Simulation summary

- HfSiO4 [I41/amd], La on Hf's site next to a vacancy of O, charge 0, spin 1/2, about Cs symmetry, nucleus: O with 1 Si at 1.62 Å and 2 Hf at 2.13 to 2.29 Å, 1.62 Å from the atom with the most spin, mean of 2 alike: DFT-HSE06 (remark: this charge is never the stable one) isotropic hyperfine interaction with the oxygen-17 nucleus -32.7 MHz, anisotropic ¹⁷O hyperfine coupling constant b (A∥ = a + 2b) -10.1 MHz, oxygen-17 quadrupole coupling constant (QCC) -3.04 MHz, asymmetry of the EFG tensor 0.71, atomic spin population (Voronoi partitioning) 0.059 electrons, l = 0 projected spin population in the atom's PAW sphere 0.004 electrons
- Be at the Σ9 symmetric tilt boundary with GB plane (114) and tilt axis [1-10] in bcc Mo, segregation site: most open Mo, boundary area per solute atom = 0.84 nm²: DFT-r2SCAN (remark: this method missed its lab check) E_seg vs. substitutional solute in bulk Mo (E_seg < 0: segregation favored) 0.23 eV
- amorphous In-Ga-Zn oxide (In:Ga:Zn = 2:1:2), O atom (bonded to 1 In, 1 Ga and 2 Zn at 1.90 to 2.12 Å), defect-free, quenched sample 6: r2SCAN with semicore states (remark: such values missed their lab check; a learned potential made the glass) ¹⁷O C_Q 2.17 MHz
- a parallel bilayer of WSi2N4 in AbBcBbA BcCaCcB stacking, at +4% biaxial strain, sites lettered from the bottom, anions in capitals: HSE06 on r2SCAN+rVV10 geometries (remark: not checked against measurements) theoretical VBM–CBM gap 1.53 eV
- zinc monoxide (ZnO), B_O center, q = +3, B relaxed into a vacancy–B_i-like complex, phonon–electron scattering omitted, n_def = 1 × 10^20 cm^-3: PBEsol (partly with r2SCAN force constants) + T-matrix and Boltzmann transport (remark: the same calculation in r2SCAN missed its lab check on dopants that give free carriers; the defect's scattering is probably a little low; from a small supercell, whose images affect the defect strongly; the force constants are rough) average phonon-defect scattering rate at 1.5 THz 83 ns⁻¹, average phonon-defect scattering rate at 2 THz 130 ns⁻¹, average phonon-defect scattering rate at 3 THz 160 ns⁻¹, average phonon-defect scattering rate at 4 THz 160 ns⁻¹
- HF2⁻-induced Si–Si cleavage of Si(SiH3)(OH)2-SiH3 in water (cluster model for Si), no further explicit solvent waters, etchant at 1 M, associative pathway: r2SCAN-D4/SMD//B3LYP-D4 (remark: this method missed its lab check; the change with temperature is unreliable; with so few waters the barrier may be far off) per-bond log10 TST rate (rate in s⁻¹) for 1 M etchant at T = 80 °C 6.3
- the reaction Ru(cod)(CO)3* → Ru(CO)3* + cod* on Ru(0001) precovered with 10.1 H per nm², 1.59 nm² cell, cod: 1,5-cyclooctadiene: harmonic transition-state theory on RPBE//rev-vdW-DF2 (remark: the search may have missed a lower arrangement of the layer; only an estimate, as no saddle converged; may be too fast, as any rise to the separated fragments isn't counted) log10 of the reactive uptake coefficient at 300 °C, excluding site blocking by the layer -20.8
- the gas-phase ligand exchange MoH3Cl2 + SiH4 → MoH4Cl + SiH3Cl: CCSD(T)//ωB97X-D3(BJ) (remark: not checked against measurements) enthalpy change of the reaction at 298 K 73.1 kJ/mol
- ScAl2 [Fd-3m], free-standing (111) nanofilm (thickness 1.96 nm), 17 atomic layers, Al termination top and bottom, bulk-truncated d_12(Al–Sc) = 1.64 Å: DFT-r2SCAN density of states at the Fermi level 0.494 states/(eV atom)
- cubic scandium(III) oxide [Ia-3], N_O-Zr_Sc complex, charge state -2, at the Sc site coordinated by 6 O at 2.08–2.16 Å: DFT-r2SCAN (remark: such values missed their lab check, which had only other elements) Sc 2p XPS binding energy shift from the pristine host (initial-state approximation, one atom 4.4 Å away from the defect center) -0.77 eV
- interstitial H near the interface of amorphous Al2O3 on SnO(001), in SnO, 0.0 Å from interface 1, +1 charge state attached to 1 O, -1 charge state attached to 1 Sn: HSE06+D3(BJ) (remark: one site in one model; a metastable level; includes a wider rearrangement of the stack; the H stays a proton, with its electrons on the stack's own atoms; this method missed its lab check) 0/-1 trap level above the SnO valence band edge 0.22 eV, depth of the (0/-1) level below the SnO conduction band minimum 0.02 eV, (0/-1) charge transition level above the a-Al2O3 VBM 3.21 eV, separation between the amorphous Al2O3 conduction-band edge and the 0/-1 trap level, E_C − E_t 2.23 eV
- subsurface Cl interstitial in Ta(110), 1.6 × 10¹⁴ Cl atoms/cm², most stable position down to a depth of 2.15 Å: r2SCAN+rVV10 on rescaled rev-vdW-DF2 geometries (remark: the same calculation in rev-vdW-DF2 missed its lab check on pure metals; a host atom moved far off its site) energy of absorption per Cl atom from HCl gas, releasing ½ H2 gas (negative for exothermic uptake) 2.24 eV, energy with respect to surface-adsorbed Cl 4.98 eV
- m-zirconium oxide, W_Zr center, charge 0, spin 1, about C1 symmetry, nucleus: Zr with 7 O at 2.05 to 2.28 Å, 3.44 Å from the atom with the most spin: r2SCAN on HSE06 geometries (remark: not checked against measurements) ⁹¹Zr quadrupole coupling constant C_Q -21.0 MHz
- Si2H6* dissociation to SiH3SiH2* + H* on the Ni/Si termination of NiSi(111), Cp-precovered at 1.9 nm⁻², slab cell with a surface area of 1.54 nm²: optB88-vdW//rev-vdW-DF2 (remark: the same calculation in rev-vdW-DF2 missed its lab check on clean surfaces' barriers; getting through the layer probably has a higher barrier; it binds differently on the clean surface; the clean surface's cell may differ in width; the clean surface's value is doubtful) change in transition-state energy from the clean surface, with both energies relative to the gas -0.01 eV
- wurtzite GaN [P63mc], interstitial Rh, charge +3, atom: Rh with 6 N at 2.15 to 2.21 Å and 6 Ga at 2.32 to 2.76 Å, part of the defect: HSE06 ΔSCF on r2SCAN geometries (remark: such values missed their lab check, which had only other elements) Rh 3d core-level binding energy shift relative to interstitial Rh in charge state -1 5.99 eV
- a-In–Ga–Zn–O with cation ratio In:Ga:Zn = 1:3:6, Zn atom (bonded to 4 O; 3.90 Å from the defect) at an O vacancy holding one H (charge +1; as H on metal; the missing O was bonded to 2 Ga and 2 Zn; nearest metals Zn at 1.8 Å, Ga at 1.9 Å, Ga at 2.4 Å, Zn at 2.4 Å and Ga at 3.5 Å): DFT-r2SCAN (remark: such values missed their lab check; a learned potential made the glass) C_Q(⁶⁷Zn) -27.1 MHz, asymmetry η_Q of the quadrupole coupling tensor 0.86
- a-In–Ga–Zn–O with cation ratio In:Ga:Zn = 2:1:3, O atom (neighbours In at 2.08 Å (which has 5 O), In at 2.09 Å (4 O), In at 2.18 Å (6 O); 2.61 Å from the defect) at an O vacancy (charge 0; the missing O was bonded to 3 In and 1 Zn; nearest metals In at 1.7 Å, Zn at 1.9 Å, In at 2.5 Å, In at 2.6 Å and In at 3.2 Å), broadening = 1 eV, energy calibrated to expt. ZnO peak: LAK with a full core hole on r2SCAN geometries (remark: such values missed their lab check; a learned potential made the glass; includes a lasting rearrangement of the glass) O K-edge absorption onset at a cross section of 0.25 Mb 530.67 eV, centre of gravity of the oxygen K-edge X-ray absorption spectrum over 528–548 eV 538.54 eV, O K-edge NEXAFS peak position (1st of 3) 533.0 eV, photon energy of O K-edge absorption peak 2 of 3 537.7 eV, O K-edge absorption peak energy (3rd of 3 peaks) 539.4 eV
- non-crystalline Hf2Si2O5N2, reaction Si-O + NH3 → Si-NH2 + H-O of one molecule with one Si-O bond, cleaving one typical 1.65 Å bond, attacked Si center with 2 O and 2 N ligands, leaving O linked to 1 Si and 2 Hf, angles to the bond at the leaving atom 85° and 133°: PBE0-D3(BJ) on r2SCAN+rVV10 geometries (remark: barely checked against measurements; a learned potential made the glass; other bonds change too; probably about 0.2 eV too low, to judge by coupled cluster on molecules; the search is unsure in glasses with a metal; the highest of 2 saddles; includes a lasting rearrangement of the glass; a higher saddle may lie on the way) ΔE‡ (relative to the separated gas molecule and glass) 2.66 eV
- diamond-cubic Ge [Fd-3m], Al on Ge's site next to interstitial O, at the measured lattice, charge -1, Cs symmetry, local vibrational mode: the 3rd highest of 4, mainly a stretch of Ge-Al: DFT-r2SCAN (remark: less sure, as it changed much with one k-point) harmonic frequency 392 cm⁻¹
- the gas-phase oxidative addition Ru(CH2CHCH2)2 + CH3CH2I → Ru(CH2CHCH2)2(C2H5)I: r2SCAN-D4//ωB97X-D3(BJ) (remark: the same calculation in ωB97M-V missed its lab check on transition metals' reaction enthalpies; the path may end in a higher isomer of the product) enthalpy change of the reaction at 298 K -170.4 kJ/mol
- OH⁻/N(CH3)4⁺ etching of the Si-H bond of SiF3-H in water, associative mechanism, 3 additional explicit waters, preformed etchant complex at 1 mol/L: PBE0-D3(BJ)/SMD//B3LYP-D4 (remark: this method missed its lab check; no saddle was found, so a constrained structure stands in for it) G_rel of the 1st TS (forming Si–O bond, 25 °C, zero at separated reactants) 28.0 kJ/mol
- Al(CH3) + H → Al + CH4 (all species adsorbed on Rh(100)): optB88-vdW//rev-vdW-DF2 (remark: the same calculation in rev-vdW-DF2 missed its lab check) activation energy relative to the separately adsorbed reactants 1.46 eV
- 4H-carborundum, As_Si-Sc_Si complex, 4H polytype, charge +1, spin 1/2, on the hexagonal site of Si and the quasi-cubic site of Si, about Cs symmetry, nucleus: As with 4 C at 1.88 to 1.94 Å, part of the defect, 5.11 Å from the atom with the most spin: DD-PBE0 on HSE06 geometries (remark: the isotropic part lacks core polarization) A_iso(⁷⁵As) 0.42 MHz, b(⁷⁵As) (anisotropic hf term, A∥ = a + 2b) 0.19 MHz
- monoclinic HfO2 [P21/c], S on O's site next to Ta on Hf's site, charge 0, spin 1/2, on the O site with 3 Hf at a mean 2.08 Å, about C1 symmetry, nucleus: O with 1 Ta at 2.11 Å and 3 Hf at 2.15 to 2.24 Å, 2.11 Å from the atom with the most spin: r2SCAN on HSE06 geometries oxygen-17 quadrupole coupling constant (QCC) 1.00 MHz, atomic spin population (Voronoi partitioning) 0.027 electrons
- amorphous La2O3, reaction La-O + H2O → La-OH + H-O of one molecule with one La-O bond, at one 2.45 Å bond picked for a low transition state, with the attacked La bonded to 6 O, and the leaving O to 4 La at angles of 91°, 102° and 152° to the bond: r2SCAN+rVV10 (remark: barely checked against measurements; a learned potential made the glass; other bonds change too; probably about 0.2 eV too low, to judge by coupled cluster on molecules; the search is unsure in glasses with a metal; next to no barrier is left with zero-point energy; the attacked bond doesn't fully break) barrier to reaction from the molecule's energetically most favourable state beside the bond 0.04 eV
- Mg-substituted polar orthorhombic Hf0.5Zr0.5O2 with Mg on 3.12% of cation sites and 1.56% of the O sites vacant to compensate it, +3% biaxial strain relative to the polar phase's (001) plane, lowest-energy orientation for this phase, one Zr16Hf15MgO63 SQS cell: HSE06 on r2SCAN+rVV10 geometries (remark: not checked against measurements) HOMO energy relative to the polar Pca2_1 film, anion-aligned -0.02 eV, CBO with respect to the polar Pca21 film, aligned at the anions 0.07 eV
- amorphous GeSe2, one N2 molecule, at one cell's bottleneck, centred 2.51 Å from the nearest atom of the undisturbed glass, closest contact N to Se 3.03 Å: r2SCAN+rVV10 (remark: a learned potential made the glass; the top is approximate, as no saddle converged) length of the diffusive jump over the energy barrier 6.9 angstrom, largest net host-atom displacement for the hop across the barrier 0.4 angstrom, E_m of that single hop from its higher-energy site (coarser settings) 0.66 eV, single-jump E_a from the more stable side (coarser settings) 0.76 eV
- a-InZnO (In:Zn = 2:1), O atom (bonded to 3 In at 2.05 to 2.11 Å), quenched structure 4, no defects: LAK on r2SCAN geometries (remark: such values missed their lab check; a learned potential made the glass) ¹⁷O C_Q 3.25 MHz
- AlH(iPr-amd) adsorbed on Al-terminated NiAl(100), iPr-amd: N,N'-diisopropylacetamidinate: rev-vdW-DF2 (remark: this method missed its lab check) reaction energy to form it from solid aluminum and gaseous CH4, NH3 and H2 3.54 eV
- rutile titanium(IV) oxide, Os_Ti center, charge +1, spin 3/2, about D2h symmetry, nucleus: Ti with 6 O at 1.93 to 2.00 Å, 3.59 Å from the atom with the most spin, mean of 4 alike: DFT-HSE06 atomic spin population (Voronoi partitioning) 0.012 electrons, l = 0 projected spin population in the atom's PAW sphere 0.001 electrons, integrated p spin density inside the atomic PAW sphere 0.001 electrons, N_d↑ − N_d↓ in the atom's PAW sphere 0.011 electrons
- a-InGaO (In:Ga = 1:2), Ga atom (bonded to 5 O at 1.87 to 2.06 Å), quenched structure 5, no defects: LAK on r2SCAN geometries (remark: such values missed their lab check; a learned potential made the glass) nuclear quadrupole coupling constant C_Q of ⁷¹Ga -11.1 MHz
- ordered Sc0.125Al0.875N [Cm], Ar_i center, atomically ordered alloy: DD-RSH-CAM (remark: the carriers may be the host's own; a lower state may be missing; a charge may not be stable; not converged with the cell's size; this method missed its lab check) transition level ε(+/0) measured from the VBM 2.36 eV, transition level ε(+/0) measured down from the CBM 3.64 eV